| crystal | space group | system | functional | remark | static dielectric constant | measured |
|---|---|---|---|---|---|---|
| RbNaTiO<sub>3</sub> | Cmcm | - | DFT (PBEsol) | - | 10.8 | - |
| Ba<sub>2</sub>AuP | R-3m | - | DFT (PBEsol) | doubtful | 20.1 | - |
| CsCl<sub>2</sub> | I4/mmm | -1% strain applied along the [100] axis | r2SCAN meta-GGA | - | 9.2 | - |
| In<sub>2</sub>SnTe<sub>3</sub>S<sub>2</sub> | P1 | - | r2SCAN meta-GGA | doubtful | 11.1 | - |
| Mg<sub>2</sub>ZrO<sub>4</sub> | Imma | - | r2SCAN meta-GGA | - | 13.0 | - |
| yttrium monoaluminate perovskite | - | biaxially strained by -1.6% in the (001) plane | DFT (PBEsol) | - | 16.8 | unstrained YAlO3 (orthorhombic, Pnma): static permittivity = 16 (at 1 MHz) |
| MgBeZnSe<sub>3</sub> | P3m1 | sheared by +1.2% between the [1-100] and [0001] axes | DFT (PBEsol) | - | 8.8 | - |
| LiTCB | P-43m | - | r2SCAN+D3(BJ)-ATM | - | 2.8 | - |